{"formula": "monoclinic ZrO2", "case": "Co substituting for Zr, charge state -1, total spin 2, approximate point group C1", "xc": "DD-PBE0 on HSE06 geometries", "integrated spin density summed over all Co sites [electrons]": 3.17, "integrated spin density summed over all O sites [electrons]": 0.81, "integrated spin density summed over all Zr sites [electrons]": 0.03}